[r2SCAN meta-GGA] Hf₃N₂Si₂ (P6₃/mmc): calculated E_gap = 0.00 eV
[r2SCAN meta-GGA] GaHfPt₅ (P4/mmm): elastic shear modulus = 92 GPa, Young modulus = 242 GPa